reaction HI* → H* + I* on N-terminated ε-TaN(10-11) by rev-vdW-DF2 (remark: this method missed its lab check) → reaction barrier measured from the adsorbed reactant 0.18 eV, apparent activation energy relative to the gas-phase reactant -0.94 eV
orthorhombic Si$_2$CN$_4$ [Aea2], B in an interstitial position (B$_\text{i}$) by DD-RSH-CAM → nearest-neighbour distance d$_{NN}$ of B (neighbour: N), charge +3 1.44 Å, nearest-neighbour distance d$_{NN}$ of B (neighbour: N), charge +1 1.31 Å, nearest-neighbour distance d$_{NN}$ of B (neighbour: N), charge 0 1.34 Å, nearest-neighbour distance d$_{NN}$ of B (neighbour: N), charge -1 1.46 Å, nearest-neighbour distance d$_{NN}$ of B (neighbour: N), charge -2 1.47 Å, nearest-neighbour distance d$_{NN}$ of B (neighbour: C), charge -3 1.57 Å
wurtzite GaN co-doped with Mg (4.17% of cation sites) and Ta (2.08% of cation sites), zero external stress, random alloy modelled by one Ga$_{45}$Mg$_2$TaN$_{48}$ SQS, no domain walls by r2SCAN (remark: the same calculation in r2SCAN+rVV10 missed its lab check) → piezoelectric modulus d$_{33}$ 2.9 pm/V, piezoelectric modulus d$_{31}$ -1.4 pm/V, piezoelectric modulus d$_{15}$ -2.9 pm/V, d33,f (clamped film, along c) 2.12 pm/V
V_O + N near the interface of a-Al$_2$O$_3$ on a-InGaZnO$_4$, 0.6 angstroms inside the Al$_2$O$_3$ (amorphous) from interface 1 by HSE06 (remark: one site in one model; this method missed its lab check) → isotropic HFCC (14N) of the atom with the largest spin population, charge state 0 20.2 MHz
an interstitial O2 molecule in amorphous In-Ga-Zn oxide (In:Ga:Zn = 2:1:3), at a site beside a void where it rests at charge 0 as a triplet O2 molecule, with O bonded to Zn at 2.39 Å, and O bonded to Zn at 2.20 Å, Zn at 2.35 Å by HISS (remark: a learned potential made the glass; not checked against measurements, and a related check on crystals missed; one site in one model) → effective correlation energy U -0.14 eV
Si(100)-(2×1), with one H on each dimer atom, O atom (in C5H3F6O2; bonded to H and C; donating an H bond to O) of reacted hexafluoroacetylacetone (enol) (turned into C5H3F6O2 (with H from the slab, on Si)), coverage 0.85 per nm² by r2SCAN ΔSCF on r2SCAN+rVV10 geometries (remark: not checked against measurements; other products may be lower) → core-level O 1s binding-energy shift (relative to O bonded to H and C in gaseous Hhfac) -2.31 eV, initial-state part of the O 1s shift (relative to O bonded to H and C in gaseous Hhfac) -1.26 eV, final-state (screening) part of the O 1s shift (relative to O bonded to H and C in gaseous Hhfac) -1.05 eV
the reaction CH3N(C)CH2* → CH3N(C)CH* + H* on W(110) by harmonic transition-state theory on r2SCAN+rVV10//rev-vdW-DF2 (remark: the same calculation in rev-vdW-DF2 missed its lab check on barriers) → base-10 logarithm of the forward reaction rate constant in s⁻¹ at 200 °C 10.6, base-10 logarithm of the forward reaction rate constant in s⁻¹ at 300 °C 11.1, base-10 logarithm of the forward reaction rate constant in s⁻¹ at 400 °C 11.4, log10 of the reverse rate constant in s⁻¹ at 300 °C, per site at unit coverages 4.4
missing oxygen atom in amorphous In-Zn oxide with an In-to-Zn atomic ratio of 1:2, simulation cell of 156 atoms, sample ID 7 by HSE06 (remark: a learned potential made the glass; not checked against measurements; the RPA puts such levels lower in energy; corrected for the glass's own relaxation) → E$_c$ − E(+2/0), lowest-energy site for each charge state -0.58 eV
cubic diamond (C), substitutional Fe atom (Fe$_\text{C}$), M$_{tot}$ = 1 μ_B at q = +1, M$_{tot}$ = 0 μ_B at q = 0 by DD-r2SCAN → transition level ε(0/+1) measured from the VBM 0.52 eV, transition level ε(0/+1) measured down from the CBM 5.07 eV
α-cristobalite SiO$_2$(101) with a surface F concentration of 4.9 × 10¹⁴ atoms/cm², etch step (*O)3SiF + CF2(g) → (*O)2SiF-CF2-*O (CF2 inserting into the Si-O back bond), 1.63 nm² supercell by r2SCAN+rVV10 (remark: not checked against measurements) → adsorption energy ΔE$_{ads}$ of the unreacted species (more negative = more strongly bound) -0.25 eV, E(product) − E(separated reactants) -0.74 eV
reaction Al(acac)(CH3)2* → Al(acac)(CH3)* + CH3* on Rh(211), acac: acetylacetonate by RPBE//rev-vdW-DF2 (remark: an earlier saddle may be higher) → apparent activation energy relative to the gas-phase reactant 0.24 eV
polar orthorhombic (Pca21) Hf0.5Zr0.5O2 with Gd on 6.25% of the cation sites and compensating vacancies on 1.56% of the O sites, clamped to the polar phase's (111) plane at -3% biaxial strain, in its own lowest orientation, one quasi-random Hf15Zr15Gd2O63 cell by HSE06 on r2SCAN+rVV10 geometries (remark: not checked against measurements; 4f levels left out) → theoretical bandgap energy (counting any defect levels) 4.85 eV
amorphous InGaZnO$_4$, Zn atom (bonded to 4 O; 3.67 Å from the defect) at interstitial H (charge -1; as H on metal; nearest metals Zn at 1.7 Å, Ga at 1.7 Å, Zn at 2.7 Å, Ga at 3.2 Å and Ga at 3.2 Å) by HSE06 on r2SCAN geometries (remark: such values missed their lab check; a learned potential made the glass; usually not the lowest form at this charge) → electric quadrupole interaction constant C_Q(⁶⁷Zn) 35.2 MHz
cassiterite (SnO$_2$), Ga substitutional on Sn (Ga$_\text{Sn}$), charge 0, spin 1/2, about C2v symmetry, nucleus: Ga with 6 O at 1.90 to 2.20 Å, part of the defect, 2.2 Å from the atom with the most spin by r2SCAN on HSE06 geometries → ⁶⁹Ga quadrupole coupling constant -8.83 MHz, net spin within the atom's Voronoi cell -0.007 electrons
P substituting for Al at the coincidence interface of Al-terminated θ-CuAl2(001) with TiN(001), solute coverage 1 atom per 0.72 nm², 1:4 coincidence cell, 0° rotation, TiN strained 0.3% and 0.3% by PBEsol (remark: the same calculation in r2SCAN missed its lab check; an idealized interface, with no sites tried inside the TiN) → effect of solute on work of separation, per solute atom, Rice-Wang (positive = cohesion-enhancing, negative = embrittling), CuAl$_2$-side fracture surface carrying the solute -0.37 eV
an Al dangling bond (backed by three N) near the interface of Si3N4 on the polar faces of Al0.25Ga0.75N, 0.7 Å into the Al0.25Ga0.75N from interface 1, the metal face, (0001), of Al0.25Ga0.75N against Si3N4, total charge +1, reaction: Al-H + H on an anion → bare Al + H2 by r2SCAN (remark: one path at one site in one model; not checked against measurements) → forward reaction barrier 1.09 eV, activation energy of the reverse reaction 0.20 eV, energy of reaction (final minus initial state) 0.89 eV
tetragonal (P42/nmc) HfO2, clamped to the polar phase's (011) plane at -1% biaxial strain, in its own lowest orientation by r2SCAN+rVV10 (remark: this method missed its lab check; the tetragonal cell is distorted, and is tetragonal only on average) → total energy difference with respect to the Pca2_1 ferroelectric film 63.5 meV per formula unit
Al(111) + 1.2 Cl/nm² (adsorbed on the bare surface), reaction HCl(g) → Cl(surface) + 1/2 H2(g), surface unit cell of 0.83 nm² by rev-vdW-DF2//r2SCAN+rVV10 (remark: r2SCAN+rVV10 missed its lab check) → average ΔE of reaction over the coverage range from zero to the present coverage -1.28 eV
Mg_Mo defect 2.1 Å below the Mo(110) surface by BEEF-vdW on rescaled rev-vdW-DF2 geometries (remark: the same calculation in rev-vdW-DF2 missed its lab check on pure metals) → E$_f$(Mg_Mo) with respect to solid Mg and Mo 0.88 eV, energy of the impurity at this site relative to the same kind of site 4.4 Å deep (negative means more stable here) 0.14 eV
a-Al$_2$O$_3$ with an OH site density of 7.2 sites/nm², reaction O-[C5H15N2Si]* + MoO2Cl2 → O-MoOCl2(O[C5H15N2Si])* at a full inhibitor layer of tris(dimethylamino)(methyl)silane (bound by SiMe(NMe2)3 + H* → SiC5H15N2* + C2H7N; 1.8 per nm²), 1.11 nm² periodic slab, gas held at 10 Pa by transition-state theory on HSE06-D3(BJ)//r2SCAN+rVV10 (remark: not checked against measurements; one patch of a glass that a learned potential made; other bonds change too; the product can fall back, so it assumes a further step that takes 1 s; the slab has a lower form; with estimated vibrations) → base-10 logarithm of the per-site net rate in s⁻¹ at 250 °C, assuming no competing reactions -6.7, base-10 logarithm of the per-site net rate in s⁻¹ at 400 °C, assuming no competing reactions -8.4, base-10 logarithm of the per-site net rate in s⁻¹ at 550 °C, assuming no competing reactions -9.4
bare RuAl(110), surface Al atom (bonded to 6 Ru and 3 Al, and to Co of the adsorbate; level with the adsorbate-free surface's top heavy atom) beside intact adsorbed CoCp(CO)2, coverage 1.00 per nm² by r2SCAN+rVV10 → smallest bonded Al–Ru distance 2.56 Å, largest bonded Al–Ru distance 2.59 Å, smallest bonded Al–Al distance 2.94 Å, longest Al–Al bond length 2.99 Å, distance from surface Al to the bonded Co atom of the adsorbate 2.54 Å
Au [Fm-3m], Zr on Au's site next to a vacancy of Au, in the lowest form on its migration path by PBEsol (remark: this method missed its lab check) → P$_{min}$, lowest principal value of the elastic dipole tensor P$_{ij}$ (P > 0 for expansion) -4.2 eV, P$_2$, elastic dipole tensor eigenvalue with P$_1$ ≤ P$_2$ ≤ P$_3$ (positive for expansion) -4.1 eV, largest principal value of the elastic dipole tensor (positive for lattice expansion) -4.1 eV
trigonal Ta$_2$N [P-31m], Si substitutional on N (Si$_\text{N}$), most stable of the symmetry-inequivalent sites by r2SCAN → Bader charge on Si -1.26 e, magnetic moment on the Si atom 0.0 Bohr magnetons, defect relaxation volume 13.9 Å3, shortest Si-Ta interatomic distance 2.36 Å
a (110) superlattice of perovskite SrTiO3 and CaTiO3, 1 and 1 cation planes in turn, stress-free, space group P42mc, pseudocubic axes a ≤ b by LDA (remark: the same calculation in PBEsol on the r2SCAN+rVV10 structure missed its lab check) → aa component of the electronic dielectric tensor 6.15, ion-clamped dielectric constant along b 6.15, optical dielectric constant along the c axis 5.77
N adatom defect in free-standing monolayer WS$_2$ (2H phase) by rev-vdW-DF2 (remark: the same atoms are lower as another defect; not checked against measurements) → ΔH$_f$(q = 0) vs N$_2$ gas 3.90 eV
T-phase (P42/nmc) HfO$_2$ (101) film with 6 layers of metal ions and vacuum on both sides, indexed on a 3.6 × 3.6 × 5.2 Å cell, bare, doped with 1 Zr for Hf per 45 Å² cell, dopants in the outermost cation layer by r2SCAN+rVV10 (remark: not checked against measurements; the doped film is only metastable) → effective coordination number averaged over Zr sites 6.0, avg. bond length (Zr) 2.164 Å, average Bader charge of Zr 2.68 e, mean change of the bond vectors well away from the dopants 0.00 Å
pristine C54 TiSi$_2$(001), surface Ti atom (bonded to 8 Si, and to C of the adsorbate; level with the adsorbate-free surface's top heavy atom) beside reacted SiMe3Cl (split into C3H9Si (on Si and Ti) and Cl (on Ti)), θ = 0.64 nm⁻² by r2SCAN ΔSCF on r2SCAN+rVV10 geometries (remark: its lab check passed, but had no case like this; the thin slab distorts; the surface is metastable, as it has a lower form; its calibration, in a metal, may not carry over; other products may be lower) → Ti 2p3/2 BE (vs. E$_F$, one-point calibration to experiment) 453.94 eV
aqueous cleavage of the B-O bond of [B(OH)F2-OSiH3]⁻ (a cluster model of borosilicate glass) by HF with H3O⁺, 3 further explicit waters, etchant at 1 mol/L, its parts already together, dissociative path by DLPNO-CCSD(T)/CBS//B3LYP-D4 plus ωB97M-V/SMD solvation (remark: this method missed its lab check; no saddle was found, so a constrained structure stands in for it) → ΔG(TS2, B–F formation + H transfer) vs. separated reactants at 25 °C 30.8 kJ/mol
a-InGaZnO (In:Ga:Zn = 3:1:2), O atom (neighbours Ga at 1.82 Å (which has 4 O), In at 2.11 Å (5 O), Zn at 2.18 Å (4 O), In at 2.22 Å (6 O); 1.58 Å from the defect) at an O vacancy (charge +2; the missing O was bonded to 1 In, 2 Ga and 1 Zn; nearest metals Zn at 2.0 Å, In at 2.1 Å, Ga at 2.2 Å, Ga at 2.3 Å and In at 3.7 Å) by HSE06 ΔSCF on r2SCAN geometries (remark: not checked against measurements; a learned potential made the glass; includes a lasting rearrangement of the glass; without the cell's charged background, about 0.2 eV higher per unit of positive charge) → O 1s core-level binding energy shift relative to the O average in the defect-free film 0.73 eV
AlBr$_2$I surface species on an Al$_3$Ta(110) slab with aluminum termination by r2SCAN+rVV10//rev-vdW-DF2 (remark: the same calculation in rev-vdW-DF2 missed its lab check) → adsorbate binding energy (negative = attractive) -2.63 eV, formation energy taking Al(s), HBr(g), HI(g) and H$_2$(g) as the reference states -5.65 eV
Hf$_{0.5}$Zr$_{0.5}$O$_2$ in the monoclinic P21/c phase, coherent with the (011) plane of the polar phase at +2% biaxial strain, in its own most stable orientation, one SQS supercell (Hf$_{16}$Zr$_{16}$O$_{64}$) by LDA (remark: not checked against measurements) → min(a$_{pc}$, b$_{pc}$, c$_{pc}$) 4.876 Å, intermediate edge length of the pseudocubic cell 4.977 Å, length of the longest pseudocubic cell edge 5.302 Å
gas-phase dissociation RhMeCl2⁻ → RhMeCl⁻ + Cl by ωB97M-V//ωB97X-D3(BJ) (remark: not checked against measurements) → 0 K dissociation energy 4.12 eV